Meep, on r2SCAN with the gap of HSE06 predicts that Si₇Se₁₂S₂ [C2, no. 5] has an ER of the wire-grid polarizer (WGP) at 193 nm of 53.9 dB and a wire-grid transmittance T at λ = 193 nm of 28 %.
r2SCAN+U gives MoO(OH) [Pmn21] a maximum atomic magnetic moment μ_max of 1.74 μ_B, a saturation magnetisation μ_0M_s of 0.00 T and an energetic preference for ferromagnetism over the lowest-lying alternative ordering of -37 meV per magnetic atom.